Calculated properties

tungsten silicide (WSi2) (Cccm) was studied in Boltzmann transport at a constant relaxation time (r²SCAN's bands fitted to HSE06's, with spin-orbit coupling), where its Fermi surface complexity factor at 600 K for a hole concentration of 10²⁰ cm⁻³ equals 1.6.

Within Boltzmann transport at a constant relaxation time (r²SCAN's bands fitted to HSE06's, with spin-orbit coupling), beta-molybdenum digermanide (I4/mmm) is found to have a Fermi surface complexity factor at 600 K for a hole concentration of 10²⁰ cm⁻³ of 1.6.

tungsten(IV) telluride (WTe2) (Pnma) was studied in Boltzmann transport at a constant relaxation time (r²SCAN's bands fitted to HSE06's, with spin-orbit coupling), where its Fermi surface complexity factor at 600 K for a hole concentration of 10²⁰ cm⁻³ equals 1.8.